Formula; Symmetry; Case; Theory; Remark; Result
MgZnO2, Pmc2₁ phase, with 6.25% of Zn replaced by Sn (1.3 × 10^21 cm^-3); -; ordered alloy, periodic dopants in charge state q = 0, undoped lattice parameters from r2SCAN, w/o SOC; r²SCAN; not checked against measurements; "conduction-band velocity normalised to the undoped value, after correction for supercell folding, at the energy to which one electron per dopant would fill the band 0.89; conduction-band unfolding weight at the nominal Fermi energy for one electron per impurity 73 %; projection of the conduction band onto Sn atoms at the Fermi energy for one electron per dopant atom 6.1 %; percentage contribution of the replaced atom to the undoped conduction band, at the level it would fill to if each dopant gave one electron 1.9 %"
single Ru adatom on a pseudomorphic monolayer Ru film on Pt(111); -; -; transition-state theory on RPBE with PBEsol's prefactor; "not checked against measurements; the added element's arrangement is assumed; the prefactor is assumed, and may be tenfold off"; "k_ex per path, adatom ↔ surface atom (T = 25 °C) 4.7e-06 s⁻¹; k_ex per path, adatom ↔ surface atom (T = 100 °C) 0.018 s⁻¹; k_ex per path, adatom ↔ surface atom (T = 250 °C) 220 s⁻¹; k_ex per path, adatom ↔ surface atom (T = 400 °C) 41000 s⁻¹"
t-phase Hf0.5Zr0.5O2 (space group P42/nmc) with 3.12 cation% Ca and 6.25 cation% Ta; -; 0 GPa, Zr15Hf14Ta2CaO64 quasirandom supercell, single configuration; r²SCAN+rVV10; "not checked against measurements; the tetragonal cell is distorted, and is tetragonal only on average"; average ion-clamped dielectric constant ε_∞ 4.95
Σ43 (335)[1-10] symmetric tilt grain boundary in fcc Cu; -; loaded in tension along the interface normal at 0 K, lateral lattice parameters held fixed, 44-site bicrystal, 2.5 Å narrowest in-plane repeat, 12 Å between GBs; r²SCAN; "not checked against measurements; the cell's two boundaries interact"; Δσ_ITS relative to the perfect crystal pulled along the same direction in its primitive cell -23.1 %
α-Al2O3; R-3c; Ga on Al's site next to a vacancy of O, net spin 0 μB at charge +2 and 1 μB at charge +1, in a metastable form at charge +2; HISS; one charge is never the lowest (negative U); "mass-weighted displacement ΔQ between charge states +2 and +1 2.85 amu^½ Å; maximum ionic displacement between the +2 and +1 charge states 0.29 angstrom"
H-saturated Si(001)-(2×1) surface; -; "reaction GeH3SiH3(g) + H* → GeH3* + SiH4(g) (exchange with a surface group; the molecule's Ge atom gives one of its own H atoms to the leaving group, and takes the surface's) at a surface Si atom, A_cell = 2.36 nm²"; transition-state theory on HSE06-D3(BJ)//r²SCAN+rVV10 with a CCSD(T) cluster correction; not checked against measurements; "log10 of the number of barrier crossings per second per free site from the gas at 1 Torr and 400 °C -7.3; log10 of the number of barrier crossings per second per free site from the gas at 1 Torr and 600 °C -5.0; log10 of the number of barrier crossings per second per free site from the gas at 1 Torr and 800 °C -3.5; log10 of the number of barrier crossings per second per free site from the gas at 1 Torr and 1000 °C -2.4; lg(k/s⁻¹) for passage over the barrier from the adsorbed state at 400 °C 0.5; lg(k/s⁻¹) for passage over the barrier from the adsorbed state at 600 °C 3.4"
amorphous mixed oxide of indium, gallium and zinc in the atomic proportions 2:1:3; -; "H atom (neighbours In at 1.97 Å (which has 4 O), In at 2.03 Å (5 O); nearest O at 2.64 and 2.78 Å) at an O vacancy holding one H (charge +1; as H on metal; the missing O was bonded to 2 In and 1 Ga; nearest metals In at 2.1 Å, In at 2.3 Å, Ga at 2.7 Å, Zn at 3.0 Å and Ga at 3.2 Å)"; r²SCAN; "such values missed their lab check, which had only other elements; a learned potential made the glass; includes a lasting rearrangement of the glass"; "²H QCC (C_Q) 0.038 MHz; electric field gradient asymmetry parameter 0.32"
monoclinic HfO2(-111) bearing 2.3 terminal OH and 2.3 bridging OH per nm² (hydroxylated); -; reaction OH* + HCOOH → O2CH* + H2O (surface group's replacement), A_cell = 1.31 nm²; HSE06-D3(BJ)//r²SCAN+rVV10; not checked against measurements; "ΔE_rxn (separated reactants → separated products) -0.75 eV; ΔE_rxn (separated reactants → separated products, best site found) -1.05 eV; ΔE_rxn from separated reactants to products still adsorbed on the surface -1.76 eV; volatile by-product desorption energy 1.01 eV"
β-PbF2(111); -; reaction Pb(acac)2* → Pb vacancy + Pb(acac)2(g) at a top Pb atom (originally bonded to 7 F), 1.35 nm² cell; r²SCAN+rVV10; "not checked against measurements; a state may be metastable; may include a rearrangement of the surface; the vacancy's form may be peculiar to r2SCAN+rVV10"; desorption energy (E_des) of the etch product 2.33 eV
gas-phase protolysis of the aluminum complex Al(N(CH3)2)3 by PH3 to give Al(N(CH3)2)2(PH2) + HN(CH3)2; -; -; transition-state theory with Eckart tunneling on ωB97M-V//ωB97X-D3(BJ); this method missed its lab check on rates; "log10 of the reaction efficiency k/k_coll at 100 °C in the high-pressure limit -13.0; log10 of the reaction efficiency k/k_coll at 200 °C in the high-pressure limit -11.1; log10 of the reaction efficiency k/k_coll at 300 °C in the high-pressure limit -9.8; log10 of the reaction efficiency k/k_coll at 400 °C in the high-pressure limit -8.9"
amorphous Ga-Zn oxide (Ga:Zn = 2:1); -; Ga atom (bonded to 4 O at 1.84 to 1.88 Å), defect-free, quenched sample 5; r²SCAN; "such values missed their lab check; a learned potential made the glass"; "C_Q (e²qQ/h) of ⁷¹Ga 33.0 MHz; electric field gradient asymmetry parameter 0.14"
ClF3 adsorbate on bixbyite In2O3(111) bearing 3.4 bridging F per nm² from fluorination; -; 0.56 intact molecules per nm²; HSE06-D3//r²SCAN+rVV10; "not checked against measurements; partly dissociated, with a bond stretched by over 18%; at best metastable, as a reacted form is lower in r2SCAN+rVV10"; adsorption energy, negative when adsorption is favourable -1.20 eV
interstitial Sb in amorphous Si3N4; -; q = -1, midgap Fermi level, mean over the most stable site in each supercell; HSE06 on r²SCAN geometries; "not checked against measurements; a learned potential made the glass; the guest binds to a flaw of the glass in some cells"; solution energy relative to an isolated Sb atom 0.89 eV
zinc-blende GaAs; -; Mg(Ga)–V(Ga) complex, charge -2, atom: Mg with 4 As at 2.55 to 2.73 Å, part of the defect; HSE06 ΔSCF on r²SCAN geometries; "such values missed their lab check, which had only other elements; one k-point can split like atoms by about 0.3 eV; the frozen core may make Mg's shifts 10 to 20% too large"; Mg 2p core-level binding energy shift relative to substitutional Mg on the Ga site in charge state -1 0.47 eV
parallel two-layer GaSe with the top layer sliding from BccB to CaaC over an AbbA bottom layer; -; compressive normal stress of 1 GPa across the layers, letters run bottom to top, capital letters denote anions; r²SCAN+rVV10; not checked against measurements; "in-plane lattice constant held at the single-layer value 3.751 angstrom; change in the electrostatic potential offset (upper vacuum plateau minus lower) 51.9 mV; switchable 2D polarization (half the absolute change in out-of-plane dipole moment per unit area) 0.230 pC/m; sliding activation barrier E_a 22.28 meV per unit cell; area-normalized sliding barrier 1.828 meV/Å²; monolayer 2D elastic constant C11 84.3 N/m"
reaction Sc(CH3)Cp2* + H* → ScCp2* + CH4* on Al/Sc-terminated Al3Sc(111); -; -; harmonic transition-state theory on rev-vdW-DF2; "this method missed its lab check on barriers; an adsorbate's ring lies on the surface, and has nearly left its metal; the barrier may be far too high, as the path may not begin at the reactant's lowest pose"; "lg(k_f/s⁻¹) at 200 °C, site-normalised, unit coverages -1.0; lg(k_f/s⁻¹) at 300 °C, site-normalised, unit coverages 1.7; lg(k_f/s⁻¹) at 400 °C, site-normalised, unit coverages 3.6"
inward hopping of H at the Si termination of TaSi2(10-12); -; H_ads → H_sub for the weakest-bound of 10 adatoms per cell (9.8 atoms nm⁻²), minimum-energy sites, subsurface site taken within the first 2.15 Å, coadsorbates staying on the surface; r²SCAN+rVV10 on rescaled rev-vdW-DF2 geometries; "not checked against measurements; metastable, as a structure with another adatom moved lies lower"; overall energy barrier without zero-point correction 1.29 eV
gaseous Ir(hfac)(CO)2; -; name: dicarbonyl(hexafluoroacetylacetonato)iridium; binary-encounter-Bethe (BEB) theory on G0W0 levels//ωB97X-D3(BJ); not checked against measurements; "total electron impact ionisation cross-section at 10 eV 0.208 Å²; total electron impact ionisation cross-section at 12 eV 1.11 Å²; total electron impact ionisation cross-section at 15 eV 2.77 Å²; total electron impact ionisation cross-section at 20 eV 7.12 Å²; total electron impact ionisation cross-section at 30 eV 16.0 Å²; total electron impact ionisation cross-section at 50 eV 25.2 Å²"
neutral aqueous hydrolysis of Si(GeH3)(OH)2–GeH3 (a cluster mimicking SiGe) at the Si–Ge bond; -; direct mechanism in pure water, no adduct, 6 extra explicit H2O, alternative to the lowest-energy path found; ωB97M-V/SMD//B3LYP-D4; "this method missed its lab check; ωB97M-V's barriers for Ge and SiGe are far above those from measured etch rates"; free energy of activation ΔG_act (25 °C, max. rise from reactants or any prior minimum) 74.5 kJ mol⁻¹
α-cristobalite SiO2(101) surface with 4.9 single silanol groups per nm²; -; "band of the bend of CH bonded to two C and Ru (mixed with the wag of CH2 bonded to two C; the 3rd highest in wavenumber of 8 such; one mode per cell) at the reacting site after the step Ru(chd)(CO)3 → Ru(chd)(CO)2* + CO (chd = 1,3-cyclohexadiene), 1.6 nm² per periodic cell"; GGA-PBEsol; "such values missed their lab check in r2SCAN+rVV10; the product may have lower forms"; vibrational frequency in the harmonic approximation 1114 cm⁻¹
the reactant complex of the gas-phase protolysis Ti(OH)3Br + H2O → Ti(OH)4 + HBr; -; singlet; ωB97M-V//ωB97X-D3(BJ); not checked against measurements; relative enthalpy ΔH at 298 K (isolated reactants taken as zero) -38.5 kJ mol⁻¹
decomposition of surface-bound N2O to surface-bound NO and N on Ru(0001) with 2.9 coadsorbed CH2CHCH2 per nm²; -; slab cell with a surface area of 1.02 nm²; optB88-vdW//rev-vdW-DF2; the same calculation in rev-vdW-DF2 missed its lab check on clean surfaces' barriers; "forward barrier E_a,fwd, referenced to the adsorbed reactant 0.10 eV; reverse activation barrier from the separately adsorbed products 2.07 eV; TS energy vs. gas-phase reactant -1.43 eV"
rhombohedral Sb2Te3; R-3m; interstitial As, in the growth that favours it most, with chemical potentials relative to the elements of 0 eV for As; r²SCAN+rVV10 with HSE06 band edges; "an unsure finite-size correction; a lower state may be missing; not checked against measurements"; "charge-state +3 formation energy (E_F at the VB maximum) 1.45 eV; charge-state +1 formation energy (E_F at the VB maximum) 1.75 eV; charge-state 0 formation energy (E_F at the VB maximum) 1.92 eV"
the gas-phase abstraction Ru(acac)2(CO)2 + OH → Ru(CH3C(O)CHC(CH2)O)(acac)(CO)2 + H2O; -; acac: acetylacetonate; transition-state theory with Eckart tunneling on ωB97M-V//ωB97X-D3(BJ); "not checked against measurements; overstated, as the saddle lies below the reactants"; "log10 of the reaction efficiency k/k_coll at 100 °C in the high-pressure limit -3.5; log10 of the reaction efficiency k/k_coll at 200 °C in the high-pressure limit -3.7; log10 of the reaction efficiency k/k_coll at 300 °C in the high-pressure limit -3.8; log10 of the reaction efficiency k/k_coll at 400 °C in the high-pressure limit -3.8"
amorphous Al2O3 between Mo(110) electrodes with 6.2 more O per nm²; -; "C on O's site (0.9 Å outside the electrode's outer plane; nearest its centre are C at 0.0 Å, Al at 1.9 Å and Mo at 2.0 Å) in a stack"; PBEsol on r²SCAN geometries; "atoms' shifts narrowly missed their lab check; one small model of the interface; the stack has a lower, rebuilt form; includes a wider rearrangement of the stack; atoms move off their sites"; "defect-induced initial-state Al 2p core-level shift for one atom 3.7 Å from the defect center -0.14 eV; defect-induced chemical shift of the molybdenum 3d binding energy (initial state, one atom, lower-valued of 2 environments at 3.9 Å from the defect centre) -0.38 eV; initial-state contribution to the defect-induced Mo 3d binding-energy shift ΔE_B of an individual atom 3.9 Å from the defect center (algebraically higher of 2 distinct shifts at that distance) 0.27 eV; defect-induced initial-state Mo 3d core-level shift for one atom 4.0 Å from the defect center -0.38 eV"
orthorhombic Hf0.5Zr0.5O2 sandwiched between two TiN(111) electrodes; -; "O atom (bonded to 2 Hf at 1.98 to 2.13 Å and 1 Zr at 2.12 Å; 2.7 Å from the defect's centre; 3.6 Å into the orthorhombic Hf0.5Zr0.5O2 from the electrode's outer plane that the polarization points away from) at an O vacancy (1.4 Å outside the electrode's outer plane that the polarization points away from) in a stack"; r²SCAN; "one small model of the interface; the stack's own moments are left out"; Bader charge on O in the ground state -1.36 e
GaN(0001), with NH2 on three in four of the top Ga atoms and NH3 on the rest, after replacing 5.7 NH2 per nm² by Cl; -; removal of one surface atom as GaCl3(g), 1.05 nm² cell; rev-vdW-DF2//r²SCAN+rVV10; "not checked against measurements; an upper bound; the polar slab has an unscreened field"; energy required for removal at the least strongly held site found, any ligands being taken from the surface 5.74 eV
a-La2Si2O7; -; one H2O molecule, at one cell's bottleneck, in a ring of 2 La, 3 Si and 5 O atoms, centred 1.29 Å from the nearest atom of the undisturbed glass, closest contact H to O 1.82 Å; PBE0-D3(BJ) on r²SCAN+rVV10 geometries; "not checked against measurements; a learned potential made the glass; bonds of the glass change; for the intact gas, which may also react with the glass; a lower path may be missing"; permeation activation energy E_P (maximum along the most favorable pathway through the glass, measured from the free gas) 0.70 eV
amorphous In-Zn mixed oxide with a molar In-to-Zn ratio of 2:1; -; "In atom (bonded to 5 O; to 6 O without the defect; 2.61 Å from the defect) at interstitial H (charge -1; as a hydroxyl; nearest metals In at 2.5 Å, Zn at 2.5 Å, In at 2.6 Å, In at 2.7 Å and In at 3.0 Å)"; r²SCAN; "not checked against measurements; a learned potential made the glass; it may ionize in a larger cell; metals trap two of the electrons, and in HSE06 such forms are almost never as stable as charge +1; without the cell's charged background, about 0.2 eV higher per unit of positive charge; with the core hole its sign may differ"; "In 1s binding energy shift in the initial-state approximation, relative to the In mean in the pristine film 0.20 eV; ΔE_B(In 1s, initial state) with respect to the same site in the defect-free cell -0.01 eV"
Rh thermal ALD process [RhCl(CO)2]2/O2/H2 on Rh(111); -; doses: 10 Pa for 2 s then 100 Pa for 10 s then 100 Pa for 10 s, with 5 s purges; a mean-field microkinetic model on rev-vdW-DF2 (worse than guessing on published processes); "this model missed its lab check; the model has no sink for the precursor's carbon, so any that stays limits growth; unlimited, CVD-like growth from an endless supply of gas"; "net GPC (Rh, 300 °C) 10 atoms/nm²; net GPC (Rh, 400 °C) 230 atoms/nm²"
a stack of MoS2, WS2 and WS2 (bottom to top) in AbA CaC AbA stacking; -; sites lettered from the bottom, anions in capitals, strained to a common lattice; optB86b-vdW; "not checked against measurements; this method probably binds layers somewhat too strongly"; binding energy per interface between layers 25.02 meV/Å²
zinc-blende GaP; -; Cd(Ga)–V(P) complex, lowest-energy structure taken separately for each charge; DD-r²SCAN; "the spin is unsure; not checked against measurements"; "(-/2-) double acceptor level above the valence band 1.70 eV; pressure coefficient of the (-1/-2) charge transition level with respect to the valence band edge -8 meV/GPa; pressure coefficient of E_C − ε(-1/-2) -10 meV/GPa"